{"compound": "monoclinic Zr₄TiN", "space_group": "C2/m", "method": "r2SCAN", "net spin moment [μB/atom]": 0.0}
{"compound": "tetragonal NaSi₂As₃", "space_group": "P4₂/nmc", "method": "HSE06", "calculated smallest direct gap [eV]": 1.25, "bandgap calculated with spin–orbit coupling (SOC) [eV]": 1.25}
{"compound": "monoclinic Y₂AlGe", "space_group": "P2₁/m", "method": "r2SCAN", "remark": "the magnetic order is undecided", "largest local moment [μB]": 0.09, "saturation magnetization [T]": 0.05, "abs((N_↑ − N_↓)/(N_↑ + N_↓)) at EF [%]": 14, "energy of the lowest non-ferromagnetic order relative to the ferromagnetic state [meV per magnetic atom]": 2}
{"compound": "tetragonal Ta₂TcB₂", "space_group": "P4/mbm", "method": "r2SCAN", "volume per atom [Å3/atom]": 12}